Simulation summary

- SiO2(101) (α-cristobalite, 4.9 single silanols/nm²), band of the O-H stretch of weakly hydrogen-bonded OH bonded to Si (2 modes per cell) at the reacting site after the step O-H* + SiMe3(NMe2) → O-SiMe3* + HNMe2, lateral cell size 1.6 nm²: r2SCAN+rVV10 (remark: the product may have lower forms) mean internuclear distance r of the bonds taking part in the stretch 0.963 Å, bond-projected interatomic force constant in Cartesian coordinates 49.0 eV/Å², length of the H···C or H···O hydrogen bond 2.54 Å